DFT results

Crystal, System, Method, Remark, Result
hydrogen interstitial (H_i) in a-In-Ga-Zn-O with In:Ga:Zn = 2:3:1, "N = 174 atoms, sample 1", DD-PBE0 + transition-state theory with r2SCAN prefactors, "a learned potential made the glass; the activation energy is too high, to judge by measurements", "log10 of the defect's diffusivity in cm²/s (charge +1, at 100 °C) -18.2; log10 of the defect's diffusivity in cm²/s (charge +1, at 200 °C) -14.5; log10 of the defect's diffusivity in cm²/s (charge +1, at 300 °C) -12.1; log10 of the defect's diffusivity in cm²/s (charge +1, at 400 °C) -10.5"
oxygen vacancy (V_O) in amorphous gallium zinc oxide with Ga:Zn = 1:1, "N = 162 atoms, sample 5", HSE06 + transition-state theory with r2SCAN prefactors, a learned potential made the glass; not checked against measurements; a lower path may be missing, "log10 of the defect's diffusivity in cm²/s (at 100 °C, Fermi level at the conduction band minimum, with trapping at charge 0) -26.8; log10 of the defect's diffusivity in cm²/s (at 200 °C, Fermi level at the conduction band minimum, with trapping at charge 0) -21.3; log10 of the defect's diffusivity in cm²/s (at 300 °C, Fermi level at the conduction band minimum, with trapping at charge 0) -17.8; log10 of the defect's diffusivity in cm²/s (at 400 °C, Fermi level at the conduction band minimum, with trapping at charge 0) -15.3"